Crystal & System & Method & Remark & Result \\
\hline
BPSG with an atomic ratio B:P:Si = 3:2:14 (modeled as Si28B6P4O75) & one CO2 molecule, bottleneck of one simulation box, ring composition Si6B2O8, nearest atom of the unperturbed glass 2.46 Å from the center, minimum guest–host separation r(O···O) = 2.51 Å & r2SCAN on r2SCAN+rVV10 geometries & not checked against measurements; the glass is a bond-switching model & overall permeation barrier along the optimal minimum-energy path (MEP) through the glass, referenced to the isolated gas species 1.13 eV; migration barrier from the lowest-energy site to the highest saddle point on the most favorable path through the glass 1.31 eV \\
amorphous AlN & one Ar atom, at one cell's bottleneck, in a ring of 6 Al and 6 N atoms, centred 1.91 Å from the nearest atom of the undisturbed glass, closest contact Ar to Al 2.25 Å & r2SCAN on r2SCAN+rVV10 geometries & not checked against measurements; a learned potential made the glass; bonds of the glass change; a lower path may be missing & overall permeation barrier along the optimal minimum-energy path (MEP) through the glass, referenced to the isolated gas species 7.38 eV \\
P-doped silica glass (PSG, atomic P/Si = 1/8, Si32P4O74 supercell) & one He atom, one amorphous cell, at its Si6O6 ring bottleneck, nearest atom 2.11 Å from the center in the gas-free matrix, minimum penetrant–matrix distance He–O 2.29 Å & r2SCAN+rVV10 & not checked against measurements; the glass is a bond-switching model & overall permeation barrier along the optimal minimum-energy path (MEP) through the glass, referenced to the isolated gas species 0.27 eV; migration barrier from the lowest-energy site to the highest saddle point on the most favorable path through the glass 0.32 eV; zero-point energy (ZPE) correction to the energy barrier for permeation 0.05 eV \\
a-Si2N2O & one Ar atom, at one cell's limiting aperture, a ring window of 5 Si, 4 N and 1 O atoms, centered 1.82 Å from the closest atom of the undeformed glass, nearest contact Ar–O 2.37 Å & r2SCAN+rVV10 & not checked against measurements; a learned potential made the glass & overall permeation barrier along the optimal minimum-energy path (MEP) through the glass, referenced to the isolated gas species 5.56 eV; migration barrier from the lowest-energy site to the highest saddle point on the most favorable path through the glass 5.46 eV; zero-point energy (ZPE) correction to the energy barrier for permeation 0.04 eV \\
a-Al2O3 & one H2 molecule, one amorphous cell, at its Al5O5 ring bottleneck, nearest atom 1.77 Å from the center in the gas-free matrix, minimum penetrant–matrix distance H–O 1.76 Å & rev-vdW-DF2 on r2SCAN+rVV10 geometries & not checked against measurements; a learned potential made the glass & overall permeation barrier along the optimal minimum-energy path (MEP) through the glass, referenced to the isolated gas species 1.61 eV; migration barrier from the lowest-energy site to the highest saddle point on the most favorable path through the glass 1.59 eV \\
p-OSG (SiCOH) with 2 CH3 per 3 Si (cell composition Si27C18O45H54) & one H2O molecule, at one supercell's bottleneck, with a closest H–O contact of 2.08 Å and its centre 2.9 Å from the nearest atom of the empty host & PBE0-D3(BJ) on r2SCAN+rVV10 geometries & the same calculation in r2SCAN+rVV10 missed its lab check on average over such films; the glass is a bond-switching model; a lower path may be missing & overall permeation barrier along the optimal minimum-energy path (MEP) through the glass, referenced to the isolated gas species -0.24 eV; migration barrier from the lowest-energy site to the highest saddle point on the most favorable path through the glass 0.20 eV \\
low-density amorphous SiO2 & one CO molecule, one amorphous cell, at its Si8O8 ring bottleneck, nearest atom 2.76 Å from the center in the gas-free matrix, minimum penetrant–matrix distance C–O 2.85 Å & rev-vdW-DF2 on r2SCAN+rVV10 geometries & not checked against measurements; the glass is a bond-switching model & overall permeation barrier along the optimal minimum-energy path (MEP) through the glass, referenced to the isolated gas species -0.05 eV; migration barrier from the lowest-energy site to the highest saddle point on the most favorable path through the glass 0.25 eV \\
organosilicate glass (SiCOH) with one methyl group to three Si (modelled as Si30C10O55H30) & one triplet O2 molecule, at one cell's bottleneck, in a ring of 11 Si and 11 O atoms, centred 1.31 Å from the nearest atom of the undisturbed glass, closest contact O to H 2.35 Å & r2SCAN+rVV10 & not checked against measurements; the glass is a bond-switching model; the search can miss sites where the gas takes an electron or reacts & overall permeation barrier along the optimal minimum-energy path (MEP) through the glass, referenced to the isolated gas species 0.31 eV; migration barrier from the lowest-energy site to the highest saddle point on the most favorable path through the glass 0.57 eV; zero-point energy (ZPE) correction to the energy barrier for permeation 0.04 eV \\
Si36F8O68 model of FSG (SiOF) containing 7 atom % F & one NH3 molecule & r2SCAN+rVV10 & not checked against measurements; the glass is a bond-switching model; in some cells a lower path may be missing & median permeation barrier over 5 cells (highest point on the lowest-barrier path through the glass, relative to the free gas) 0.19 eV; permeation barrier including zero-point energy, from the gas phase to the top of the easiest path through the glass (median over 5 cells) 0.31 eV; migration barrier from the lowest-energy site to the highest saddle point on the most favorable path through the glass, median across 5 simulation cells 0.72 eV; ZPE-corrected diffusion barrier (highest point on the lowest-barrier path through the glass, relative to the most stable site, median of 5 cells) 0.68 eV \\
H-free amorphous silicon oxycarbide with 9 at.% C (Si42C10O64 model) & one NO molecule, one amorphous cell, at its Si9O9 ring bottleneck, nearest atom 2.42 Å from the center in the gas-free matrix, minimum penetrant–matrix distance N–O 2.52 Å & r2SCAN on r2SCAN+rVV10 geometries & not checked against measurements; the glass is a bond-switching model; the search can miss sites where the gas takes an electron or reacts & overall permeation barrier along the optimal minimum-energy path (MEP) through the glass, referenced to the isolated gas species 0.33 eV; migration barrier from the lowest-energy site to the highest saddle point on the most favorable path through the glass 0.46 eV \\
a-HfSiO4 & one triplet O2 molecule, bottleneck of one simulation box, ring composition Hf1Si5O6, nearest atom of the unperturbed glass 1.89 Å from the center, minimum guest–host separation r(O···O) = 2.37 Å & r2SCAN+rVV10 & not checked against measurements; a learned potential made the glass; the search can miss sites where the gas takes an electron or reacts & overall permeation barrier along the optimal minimum-energy path (MEP) through the glass, referenced to the isolated gas species 1.29 eV; migration barrier from the lowest-energy site to the highest saddle point on the most favorable path through the glass 1.49 eV; zero-point energy (ZPE) correction to the energy barrier for permeation 0.06 eV \\
SiBCN glass (H atomic fraction 8%, model stoichiometry Si28B24N54C8H10) & one triplet O2 molecule & PBE0-D3(BJ) on r2SCAN+rVV10 geometries & not checked against measurements; the glass is a bond-switching model; the search can miss sites where the gas takes an electron or reacts; for the intact gas, which may also react with the glass; may be too low, as a cell with no path isn't counted; in some cells another electronic state may be lower, or the gas reacts beyond the saddle, or counted from a lower form of the glass, or the gas is partly an ion, which semilocal DFT favours, or some of the gas's spin passes to the glass & median permeation barrier over 4 cells (highest point on the lowest-barrier path through the glass, relative to the free gas) 1.21 eV \\
SiOCN glass (H atomic fraction 11%, model stoichiometry Si40O40N18C10H14) & one NO molecule, at one supercell's bottleneck, with a closest N–H contact of 2.02 Å and its centre 1.88 Å from the nearest atom of the empty host & r2SCAN on r2SCAN+rVV10 geometries & not checked against measurements; the glass is a bond-switching model; the search can miss sites where the gas takes an electron or reacts; the gas only turns or shifts at the saddle & overall permeation barrier along the optimal minimum-energy path (MEP) through the glass, referenced to the isolated gas species 0.24 eV; migration barrier from the lowest-energy site to the highest saddle point on the most favorable path through the glass 0.39 eV \\
hydrogenated amorphous silicon, with 10% H (modelled as H12Si108) & one N2 molecule & r2SCAN on r2SCAN+rVV10 geometries & not checked against measurements; a learned potential made the glass; for the intact gas, which may also react with the glass; may be too low, as a cell with no path isn't counted; in some cells the gas is partly an ion, which semilocal DFT favours & median permeation barrier over 3 cells (highest point on the lowest-barrier path through the glass, relative to the free gas) 2.81 eV; migration barrier from the lowest-energy site to the highest saddle point on the most favorable path through the glass, median across 3 simulation cells 2.10 eV \\
Si22C22O33H66 supercell representing low-k OSG (SiCOH) with one terminal methyl per Si & one H2O molecule, bottleneck of one cell, d(center–nearest atom) = 1.9 Å in the unperturbed host, guest–host d_min = 1.97 Å for H···H & r2SCAN on r2SCAN+rVV10 geometries & not checked against measurements; the glass is a bond-switching model; a lower path may be missing & overall permeation barrier along the optimal minimum-energy path (MEP) through the glass, referenced to the isolated gas species -0.08 eV; migration barrier from the lowest-energy site to the highest saddle point on the most favorable path through the glass 0.34 eV \\
amorphous SiO2 with one OH group to six Si (modelled as Si36O75H6) & one CH4 molecule & r2SCAN on r2SCAN+rVV10 geometries & not checked against measurements; the glass is a bond-switching model; in some cells counted from a lower form of the glass, or a lower path may be missing & median permeation barrier over 5 cells (highest point on the lowest-barrier path through the glass, relative to the free gas) 1.15 eV; migration barrier from the lowest-energy site to the highest saddle point on the most favorable path through the glass, median across 5 simulation cells 1.16 eV \\